Computed values

## tetragonal Al2Ga5InN8 (space group I-4m2), biaxially strained by -0.5% in the (001) plane
PBEsol results
(001) out-of-plane strain: 0.551 %

## tetragonal NbZrCN (space group P4mm), biaxially strained by +3% in the (001) plane
PBE results
(001) out-of-plane strain: -0.967 %

## t-HfO2, biaxially strained by -0.75% in the (001) plane
PBE results
(001) out-of-plane strain: 0.336 %

## SrRuO3 (space group I4/mcm), -2% biaxial strain in the (001) plane
r2SCAN results
(001) out-of-plane strain: 1.749 %

## anti-Ruddlesden-Popper Sr4P2O (space group I4/mmm), biaxially strained by +1.5% in the (001) plane
PBE results
(001) out-of-plane strain: -0.755 %

## tetragonal TaGaCaSrO6 (space group I-4), biaxially strained by +1.2% in the (001) plane
r2SCAN results
(001) out-of-plane strain: -0.932 %

## tetragonal Ti2ZrPb3O9 (space group P4mm), biaxially strained by +3% in the (001) plane
PBEsol results
(001) out-of-plane strain: -3.974 %

## tetragonal AlMn3 (space group I4/mmm), biaxially strained by -2% in the (001) plane
PBEsol results
(001) out-of-plane strain: 3.121 %

## tetragonal V2ScYSi4S4 (space group I4mm), biaxially strained by +1.6% in the (001) plane
r2SCAN results
(001) out-of-plane strain: -1.008 %

## tetragonal SnPb4Se5 (space group I4/mmm), biaxially strained by +2% in the (001) plane
PBE results
(001) out-of-plane strain: -0.409 %

## infinite-layer CuCaO2, biaxially strained by +1.2% in the (001) plane
LDA results
(001) out-of-plane strain: -0.460 %

## tetragonal MoMgPb2O6 (space group I4/m), biaxially strained by -3% in the (001) plane
PBE results
(001) out-of-plane strain: 3.514 %

## matlockite (PbFCl), biaxially strained by -1.5% in the (001) plane
PBEsol results
(001) out-of-plane strain: 1.997 %

## orthorhombic Cu4Au3 (space group Imm2), biaxially strained by +1% in the (001) plane
PBEsol results
remark: doubtful
(001) out-of-plane strain: -1.348 %

## tetragonal PbZrBa2O6 (space group I4/m), biaxially strained by +1.6% in the (001) plane
PBEsol results
(001) out-of-plane strain: -1.052 %

## tetragonal PtRu (space group P4/mmm), biaxially strained by +1.6% in the (001) plane
r2SCAN results
(001) out-of-plane strain: -1.651 %

## tetragonal AlIn5N6 (space group P-4m2), biaxially strained by +1.5% in the (001) plane
r2SCAN results
(001) out-of-plane strain: -2.007 %

## tetragonal Ga4Pt4YLa (space group P4mm), biaxially strained by -1% in the (001) plane
PBEsol results
(001) out-of-plane strain: 1.268 %

## CuAu-ordered GaAlAs2 (space group P-4m2), +2% biaxial strain in the (001) plane
PBE results
(001) out-of-plane strain: -1.835 %

## tetragonal AlIn2NSb2 (space group I-4m2), biaxially strained by -2% in the (001) plane
PBEsol results
(001) out-of-plane strain: 3.466 %

## tetragonal VAlAs2Br2 (space group I-4m2), biaxially strained by +2% in the (001) plane
PBEsol results
remark: doubtful
(001) out-of-plane strain: -1.184 %

## α-Ta5Si3 (space group I4/mcm), biaxially strained by -1% in the (001) plane
LDA results
(001) out-of-plane strain: 0.817 %

## tetragonal SnHg2Se4 (space group I-4), biaxially strained by -2% in the (001) plane
LDA results
(001) out-of-plane strain: 2.420 %

## TiNbC2 (space group P4/mmm), +1.5% biaxial strain in the (001) plane
PBEsol results
(001) out-of-plane strain: -0.602 %

## tetragonal TaTiN2 (space group P4/mmm), biaxially strained by +1% in the (001) plane
PBEsol results
(001) out-of-plane strain: -0.396 %

## tetragonal Al2InSc3N6 (space group P4mm), biaxially strained by +0.8% in the (001) plane
PBE results
(001) out-of-plane strain: -0.621 %

## MgCd2ZnSe4 (space group I-4), +1.2% biaxial strain in the (001) plane
PBE results
(001) out-of-plane strain: -1.544 %

## tetragonal Cu3AsSe4 (space group I-42m), biaxially strained by -1% in the (001) plane
r2SCAN results
(001) out-of-plane strain: 1.276 %

## tetragonal Ti2PbBaO6 (space group I4mm), biaxially strained by +0.8% in the (001) plane
PBEsol results
(001) out-of-plane strain: -1.273 %

## tetragonal Ni11Ge2Se4 (space group P4mm), biaxially strained by -1.2% in the (001) plane
rev-vdW-DF2 results
(001) out-of-plane strain: 1.151 %

## tetragonal ZnMgO2 (space group P4/mmm), biaxially strained by +1% in the (001) plane
PBE results
(001) out-of-plane strain: -0.893 %

## tetragonal In6ScLa (space group P4/mmm), biaxially strained by +1.2% in the (001) plane
PBEsol results
(001) out-of-plane strain: -0.878 %